First-principles data

Q: What does DFT-r2SCAN give for the (100) surface of SrCu2Sn2 (space group C2/m)?
A: The surface energy is 0.80 J/m2.

Task: estimate the DFT-HSE06 result for ZrCu4Te4 (space group P-43m).
Answer: theoretical least direct gap 2.26 eV and theoretical band gap with spin-orbit coupling 1.90 eV